Within r2SCAN, Ag5AuSn (C2/c) is found to have a per-atom electron population of the occupied Sn(5p) states of 3.1 and a barycentre of the filled part of the Sn 5p band referenced to the Fermi energy of -3.26 eV.